Simulation summary

PBEsol ΔSCF on r2SCAN+rVV10 geometries gives a surface Pt atom (bonded to 9 Pt, and to C of the adsorbate; 0.1 Å above the adsorbate-free surface's top heavy atom) beside the adsorbed product of the step RuCp2 → C10H9Ru* + H* (RuCp2 dissociates at a C-H bond of a ring) on bare Pt(111) surface (coverage = 0.94/nm2) (remark: its lab check passed, but had no case like this; the program warned about the relaxation's electronic state; the product may have lower forms) a core-level Pt 4f7/2 binding energy (from the Fermi level, calibrated to one measured line) of 71.73 eV and a core-level Pt 4f7/2 binding-energy shift (relative to the substrate's own line) of 0.67 eV.
r2SCAN ΔSCF on r2SCAN+rVV10 geometries gives a Pt atom (bonded to 3 C, and to 2 Al and 2 Ru of the surface) of intact adsorbed Pt(MeCp)Me3 on bare (110) face of RuAl (coverage = 1.00/nm2) (remark: its lab check passed, but had no case like this; partly dissociated, with a bond stretched by over 18%; its calibration, in a metal, may not carry over; at best metastable, as a reacted form is lower; less sure for a transition metal in a compound) a core-level Pt 4f7/2 binding energy (from the Fermi level, calibrated to one measured line) of 72.23 eV.
PBEsol ΔSCF on r2SCAN+rVV10 geometries gives a Pt atom (in C9H15Pt; bonded to 8 C) of the adsorbed product of the step Pt(MeCp)Me3 → C9H15Pt* + H* (Pt(MeCp)Me3 dissociates at a C-H bond of the ring's methyl) on Ir(111) surface with a 1/4 ML (2×2) oxygen overlayer in fcc hollow sites (coverage = 0.98/nm2) (remark: its lab check passed, but had no case like this; its calibration, in a metal, may not carry over; the product may have lower forms; less sure for a transition metal in a compound) a core-level Pt 4f7/2 binding energy (from the Fermi level, calibrated to one measured line) of 73.05 eV.